Computed values

In-Ga-O in the amorphous phase (In:Ga at. ratio 1:1), O atom (bonded to 2 In and 2 Ga; 3.57 Å from the defect) at an O vacancy (charge +2; the missing O was bonded to 3 In and 1 Ga; nearest metals In at 2.4 Å, In at 2.5 Å, Ga at 2.7 Å, In at 2.7 Å and Ga at 3.2 Å); DFT (r2SCAN) (remark: such values missed their lab check; a learned potential made the glass; the structure isn't a minimum in HSE06); quadrupole coupling C_Q of ¹⁷O: 2.35 MHz; field-gradient asymmetry η: 0.62
Ga-Zn-O in the amorphous phase (Ga:Zn at. ratio 2:1), O atom (bonded to 2 Ga and 2 Zn; 3.30 Å from the defect) at interstitial H (charge +1; as a hydroxyl; nearest metals Ga at 2.4 Å, Ga at 2.5 Å, Zn at 2.5 Å, Ga at 2.6 Å and Ga at 3.4 Å); HSE06 on r2SCAN geometries (remark: such values missed their lab check; a learned potential made the glass; includes a lasting rearrangement of the glass); quadrupole coupling C_Q of ¹⁷O: 3.30 MHz
Ga-Zn-O in the amorphous phase (Ga:Zn at. ratio 1:5), O atom (of a hydroxyl; neighbours Ga at 1.84 Å (which has 4 O), Zn at 2.03 Å (4 O); H at 0.987 Å; 0.99 Å from the defect) at interstitial H (charge +1; as a hydroxyl; nearest metals Zn at 2.3 Å, Zn at 2.4 Å, Zn at 2.4 Å, Ga at 2.6 Å and Zn at 3.1 Å); DFT (r2SCAN) (remark: such values missed their lab check; a learned potential made the glass; includes a lasting rearrangement of the glass; the sign means little, as η is near 1); quadrupole coupling C_Q of ¹⁷O: -5.77 MHz; field-gradient asymmetry η: 0.91
amorphous In-Ga-Zn oxide (In:Ga:Zn = 3:1:2), O atom (bonded to 3 In and 1 Zn; 2.91 Å from the defect) at interstitial H (charge -1; as a hydroxyl; nearest metals Ga at 2.3 Å, Zn at 2.6 Å, In at 2.7 Å, Ga at 2.8 Å and In at 2.8 Å); LAK on r2SCAN geometries (remark: such values missed their lab check; a learned potential made the glass; it may ionize in a larger cell; metals trap two of the electrons, and in HSE06 such forms are almost never as stable as charge +1); quadrupole coupling C_Q of ¹⁷O: -2.92 MHz
amorphous phase of In-Ga-Zn-O with 1:3:2 cation stoichiometry, O atom (bonded to 2 Ga and 1 Zn; 3.03 Å from the defect) at an O vacancy holding one H (charge -1; as H on metal; the missing O was bonded to 2 Ga and 1 Zn; nearest metals Ga at 1.5 Å, Ga at 1.6 Å, Zn at 2.0 Å, Ga at 3.5 Å and Zn at 3.5 Å); LAK on r2SCAN geometries (remark: such values missed their lab check; a learned potential made the glass; metals trap two of the electrons, and in HSE06 such forms are almost never as stable as charge +1; the sign means little, as η is near 1); quadrupole coupling C_Q of ¹⁷O: -3.60 MHz
In-Zn-O in the amorphous phase (In:Zn at. ratio 1:5), O atom (neighbours Zn at 1.91 Å (which has 4 O), Zn at 1.98 Å (5 O), Zn at 2.05 Å (5 O), In at 2.21 Å (6 O); 3.62 Å from the defect) at an O vacancy holding two H (charge 0; as two H on metals; the missing O was bonded to 2 In and 2 Zn; nearest metals Zn at 1.9 Å, In at 2.2 Å, In at 2.5 Å, Zn at 2.7 Å and Zn at 3.6 Å); LAK on r2SCAN geometries (remark: such values missed their lab check; a learned potential made the glass); quadrupole coupling C_Q of ¹⁷O: -2.58 MHz; field-gradient asymmetry η: 0.52
In-Zn-O in the amorphous phase (In:Zn at. ratio 5:1), O atom (bonded to 3 In; 2.62 Å from the defect) at an O vacancy (charge +2; the missing O was bonded to 4 In; nearest metals In at 2.1 Å, In at 2.4 Å, In at 2.6 Å, In at 3.1 Å and In at 3.1 Å); LAK on r2SCAN geometries (remark: such values missed their lab check; a learned potential made the glass); quadrupole coupling C_Q of ¹⁷O: 4.69 MHz
In-Ga-O in the amorphous phase (In:Ga at. ratio 3:1), O atom (bonded to 2 In and 1 Ga; 2.65 Å from the defect) at an O vacancy holding two H (charge 0; as two H on metals; the missing O was bonded to 2 In and 2 Ga; nearest metals Ga at 1.8 Å, In at 2.3 Å, Ga at 2.5 Å, In at 2.6 Å and Ga at 3.5 Å); DFT (r2SCAN) (remark: such values missed their lab check; a learned potential made the glass); quadrupole coupling C_Q of ¹⁷O: 5.98 MHz; field-gradient asymmetry η: 0.27
Ga-Zn-O in the amorphous phase (Ga:Zn at. ratio 5:1), O atom (bonded to 2 Ga and 1 Zn; 2.79 Å from the defect) at an O vacancy holding one H (charge -1; as H on metal; the missing O was bonded to 3 Ga; nearest metals Ga at 1.8 Å, Ga at 1.8 Å, Ga at 2.5 Å, Ga at 3.4 Å and Ga at 3.7 Å); HSE06 on r2SCAN geometries (remark: such values missed their lab check; a learned potential made the glass; metals trap two of the electrons); quadrupole coupling C_Q of ¹⁷O: 6.09 MHz
amorphous phase of In-Ga-Zn-O with 5:1:3 cation stoichiometry, O atom (bonded to 4 In and 1 Zn; 3.61 Å from the defect) at interstitial H (charge -1; as a hydroxyl; nearest metals Ga at 2.3 Å, Zn at 2.4 Å, In at 2.7 Å, Zn at 2.8 Å and In at 2.9 Å); LAK on r2SCAN geometries (remark: such values missed their lab check; a learned potential made the glass; it may ionize in a larger cell; metals trap two of the electrons, and in HSE06 such forms are almost never as stable as charge +1; includes a lasting rearrangement of the glass); quadrupole coupling C_Q of ¹⁷O: -1.50 MHz
amorphous In-Zn oxide (In:Zn = 2:1), O atom (bonded to 3 In and 2 Zn; 3.30 Å from the defect) at an O vacancy (charge +2; the missing O was bonded to 3 In and 1 Zn; nearest metals In at 2.0 Å, Zn at 2.4 Å, In at 2.5 Å, In at 2.6 Å and Zn at 3.2 Å); DFT (r2SCAN) (remark: such values missed their lab check; a learned potential made the glass); quadrupole coupling C_Q of ¹⁷O: -2.35 MHz; field-gradient asymmetry η: 0.84
amorphous phase of In-Ga-Zn-O with 4:1:1 cation stoichiometry, O atom (bonded to 3 In and 1 Ga; 2.65 Å from the defect) at interstitial H (charge -1; as H on metal; nearest metals Ga at 1.6 Å, In at 2.0 Å, In at 3.1 Å, In at 3.3 Å and In at 3.4 Å); DFT (r2SCAN) (remark: such values missed their lab check; a learned potential made the glass; usually not the lowest form at this charge; includes a lasting rearrangement of the glass); quadrupole coupling C_Q of ¹⁷O: -2.45 MHz; field-gradient asymmetry η: 0.25
amorphous phase of In-Ga-Zn-O with 2:1:1 cation stoichiometry, O atom (bonded to 1 In, 1 Ga and 1 Zn; 2.97 Å from the defect) at an O vacancy with one H 2.6 Å away (charge -1; as H on metal; the missing O was bonded to 2 In and 2 Zn; the metals nearest to the vacant site are Zn at 1.6 Å, In at 1.9 Å, In at 2.1 Å, Zn at 2.5 Å and Zn at 3.5 Å); HSE06 on r2SCAN geometries (remark: such values missed their lab check; a learned potential made the glass; metals trap two of the electrons, and in HSE06 such forms are almost never as stable as charge +1); quadrupole coupling C_Q of ¹⁷O: 5.63 MHz
Ga-Zn-O in the amorphous phase (Ga:Zn at. ratio 1:2), O atom (bonded to 3 Ga; 2.73 Å from the defect) at an O vacancy (charge 0; the missing O was bonded to 1 Ga and 2 Zn; nearest metals Zn at 1.3 Å, Ga at 1.6 Å, Zn at 2.2 Å, Zn at 3.4 Å and Ga at 3.4 Å); LAK on r2SCAN geometries (remark: such values missed their lab check; a learned potential made the glass); quadrupole coupling C_Q of ¹⁷O: 4.47 MHz
amorphous phase of In-Ga-Zn-O with 10:1:1 cation stoichiometry, O atom (bonded to 2 In and 1 Zn; 1.54 Å from the defect) at interstitial H (charge -1; as a hydroxyl; nearest metals In at 2.6 Å, In at 2.6 Å, In at 2.7 Å, In at 2.8 Å and In at 3.1 Å); DFT (r2SCAN) (remark: such values missed their lab check; a learned potential made the glass; it may ionize in a larger cell; metals trap two of the electrons, and in HSE06 such forms are almost never as stable as charge +1; the sign means little, as η is near 1); quadrupole coupling C_Q of ¹⁷O: 4.98 MHz; field-gradient asymmetry η: 0.95
amorphous In-Zn oxide (In:Zn = 1:3), O atom (bonded to 3 In; 2.65 Å from the defect) at an O vacancy holding two H (charge 0; as two H on metals; the missing O was bonded to 1 In and 3 Zn; nearest metals In at 2.0 Å, Zn at 2.1 Å, Zn at 2.1 Å, Zn at 2.3 Å and In at 3.3 Å); HSE06 on r2SCAN geometries (remark: such values missed their lab check; a learned potential made the glass); quadrupole coupling C_Q of ¹⁷O: 5.11 MHz
amorphous In-Ga-Zn oxide (In:Ga:Zn = 2:1:2), O atom (bonded to 1 In, 1 Ga and 1 Zn; to 2 In, 1 Ga and 1 Zn without the defect; 3.29 Å from the defect) at an O vacancy (charge 0; the missing O was bonded to 2 In and 1 Zn; nearest metals In at 1.9 Å, Zn at 2.3 Å, Zn at 2.6 Å, In at 2.7 Å and Zn at 3.2 Å); LAK on r2SCAN geometries (remark: such values missed their lab check; a learned potential made the glass; it may ionize in a larger cell); quadrupole coupling C_Q of ¹⁷O: 4.78 MHz
amorphous phase of In-Ga-Zn-O with 1:2:1 cation stoichiometry, O atom (bonded to 1 In, 2 Ga and 1 Zn; 2.82 Å from the defect) at interstitial H (charge -1; as H on metal; nearest metals Zn at 1.6 Å, Zn at 1.8 Å, Zn at 2.9 Å, In at 3.3 Å and Ga at 3.5 Å); LAK on r2SCAN geometries (remark: such values missed their lab check; a learned potential made the glass; usually not the lowest form at this charge; includes a lasting rearrangement of the glass); quadrupole coupling C_Q of ¹⁷O: 2.85 MHz
amorphous Ga2O3, O atom (neighbours Ga at 1.83 Å (which has 4 O), Ga at 1.89 Å (4 O), Ga at 1.98 Å (5 O); 2.41 Å from the defect) at interstitial H (charge -1; as H on metal; nearest metals Ga at 1.6 Å, Ga at 1.8 Å, Ga at 3.3 Å, Ga at 3.3 Å and Ga at 3.4 Å); DFT (r2SCAN) (remark: such values missed their lab check; a learned potential made the glass; usually not the lowest form at this charge); quadrupole coupling C_Q of ¹⁷O: 4.91 MHz; field-gradient asymmetry η: 0.56
In-Ga-O in the amorphous phase (In:Ga at. ratio 2:1), O atom (bonded to 3 In at 2.07 to 2.24 Å), sample 5, generated by quenching, no defect introduced; LAK on r2SCAN geometries (remark: such values missed their lab check; a learned potential made the glass; the sign means little, as η is near 1); quadrupole coupling C_Q of ¹⁷O: -4.77 MHz
amorphous InGaZnO₄, O atom (bonded to 2 In and 1 Zn; 3.66 Å from the defect) at an O vacancy with one H 2.3 Å away (charge -1; as H on metal; the missing O was bonded to 3 In and 1 Ga; the metals nearest to the vacant site are In at 1.9 Å, In at 1.9 Å, Ga at 2.1 Å, In at 2.6 Å and Ga at 3.6 Å); LAK on r2SCAN geometries (remark: such values missed their lab check; a learned potential made the glass; it may ionize in a larger cell; metals trap two of the electrons, and in HSE06 such forms are almost never as stable as charge +1); quadrupole coupling C_Q of ¹⁷O: 3.46 MHz
amorphous In-Ga-Zn oxide (In:Ga:Zn = 3:1:1), O atom (bonded to 4 In; 3.56 Å from the defect) at an O vacancy (charge 0; the missing O was bonded to 1 In and 2 Ga; nearest metals In at 1.5 Å, Ga at 1.6 Å, Ga at 2.4 Å, Zn at 2.7 Å and In at 3.4 Å); HSE06 on r2SCAN geometries (remark: such values missed their lab check; a learned potential made the glass); quadrupole coupling C_Q of ¹⁷O: 1.40 MHz
In-Zn-O in the amorphous phase (In:Zn at. ratio 1:2), O atom (bonded to 2 In and 2 Zn; 3.77 Å from the defect) at an O vacancy (charge +2; the missing O was bonded to 5 Zn; nearest metals Zn at 2.0 Å, Zn at 2.1 Å, Zn at 2.1 Å, Zn at 2.5 Å and Zn at 2.5 Å); DFT (r2SCAN) (remark: such values missed their lab check; a learned potential made the glass; includes a lasting rearrangement of the glass); quadrupole coupling C_Q of ¹⁷O: -2.65 MHz; field-gradient asymmetry η: 0.86
amorphous phase of In-Ga-Zn-O with 1:4:1 cation stoichiometry, O atom (bonded to 3 Ga at 1.84 to 1.90 Å), sample 3, generated by quenching, no defect introduced; LAK on r2SCAN geometries (remark: such values missed their lab check; a learned potential made the glass; the sign means little, as η is near 1); quadrupole coupling C_Q of ¹⁷O: 4.66 MHz
amorphous In-Zn oxide (In:Zn = 1:1), O atom (bonded to 2 In and 1 Zn; to 2 In and 2 Zn without the defect; 2.97 Å from the defect) at an O vacancy holding two H (charge 0; as two H on metals; the missing O was bonded to 2 In and 2 Zn; nearest metals Zn at 2.0 Å, In at 2.1 Å, Zn at 2.5 Å, In at 2.7 Å and In at 3.4 Å); DFT (r2SCAN) (remark: such values missed their lab check; a learned potential made the glass; the structure isn't a minimum in HSE06); quadrupole coupling C_Q of ¹⁷O: -3.98 MHz; field-gradient asymmetry η: 0.44
amorphous In₂O₃, O atom (bonded to 3 In at 2.03 to 2.12 Å), sample 6, generated by quenching, no defect introduced; LAK on r2SCAN geometries (remark: such values missed their lab check; a learned potential made the glass); quadrupole coupling C_Q of ¹⁷O: 5.18 MHz
Ga-Zn-O in the amorphous phase (Ga:Zn at. ratio 1:1), O atom (bonded to 2 Ga and 2 Zn; 3.94 Å from the defect) at interstitial H (charge -1; as a hydroxyl; nearest metals Zn at 2.2 Å, Zn at 2.5 Å, Ga at 2.7 Å, Ga at 2.8 Å and Ga at 3.0 Å); HSE06 on r2SCAN geometries (remark: such values missed their lab check; a learned potential made the glass; metals trap two of the electrons; the sign means little, as η is near 1); quadrupole coupling C_Q of ¹⁷O: -2.55 MHz
amorphous phase of In-Ga-Zn-O with 1:1:2 cation stoichiometry, O atom (bonded to 2 In and 1 Zn at 1.89 to 2.13 Å), sample 8, generated by quenching, no defect introduced; LAK on r2SCAN geometries (remark: such values missed their lab check; a learned potential made the glass); quadrupole coupling C_Q of ¹⁷O: 3.50 MHz
amorphous phase of In-Ga-Zn-O with 3:2:1 cation stoichiometry, O atom (bonded to 4 In; 3.85 Å from the defect) at interstitial H (charge +1; as a hydroxyl; nearest metals Ga at 2.4 Å, In at 2.6 Å, Ga at 2.7 Å, Ga at 3.1 Å and Ga at 3.2 Å); DFT (r2SCAN) (remark: such values missed their lab check; a learned potential made the glass; includes a lasting rearrangement of the glass); quadrupole coupling C_Q of ¹⁷O: 2.03 MHz; field-gradient asymmetry η: 0.66
amorphous phase of In-Ga-Zn-O with 2:3:1 cation stoichiometry, O atom (bonded to 2 In, 1 Ga and 1 Zn; to 2 In and 1 Zn without the defect; 3.85 Å from the defect) at an O vacancy with one H 4.2 Å away (charge -1; as H on metal; the missing O was bonded to 2 In and 2 Ga; the metals nearest to the vacant site are In at 1.6 Å, Zn at 1.8 Å, Ga at 1.9 Å, Ga at 3.1 Å and Ga at 3.6 Å); DFT (r2SCAN) (remark: such values missed their lab check; a learned potential made the glass; it may ionize in a larger cell; metals trap two of the electrons, and in HSE06 such forms are almost never as stable as charge +1); quadrupole coupling C_Q of ¹⁷O: -1.45 MHz; field-gradient asymmetry η: 0.77
amorphous phase of In-Ga-Zn-O with 5:1:6 cation stoichiometry, O atom (bonded to 2 In and 1 Ga; 3.94 Å from the defect) at an O vacancy with one H 3.7 Å away (charge -1; as H on metal; the missing O was bonded to 2 In and 2 Zn; the metals nearest to the vacant site are Zn at 1.8 Å, In at 2.0 Å, Zn at 2.3 Å, In at 2.7 Å and In at 3.4 Å); HSE06 on r2SCAN geometries (remark: such values missed their lab check; a learned potential made the glass; it may ionize in a larger cell; metals trap two of the electrons, and in HSE06 such forms are almost never as stable as charge +1); quadrupole coupling C_Q of ¹⁷O: 3.58 MHz
amorphous phase of In-Ga-Zn-O with 2:1:3 cation stoichiometry, O atom (bonded to 1 In and 3 Zn; 2.76 Å from the defect) at an O vacancy holding one H (charge +1; as H on metal; the missing O was bonded to 3 In and 1 Zn; nearest metals In at 2.0 Å, In at 2.1 Å, Zn at 2.5 Å, In at 2.6 Å and Zn at 3.2 Å); HSE06 on r2SCAN geometries (remark: such values missed their lab check; a learned potential made the glass); quadrupole coupling C_Q of ¹⁷O: -1.12 MHz